Simulation summary

Task: estimate the r²SCAN result for Pd3Ba2Si5 (Ibam).
Answer: formation energy -0.59 eV/atom

Task: estimate the r2SCAN+rVV10 result for MoNbSr2O6 (I4/m).
Answer: formation energy -2.98 eV/atom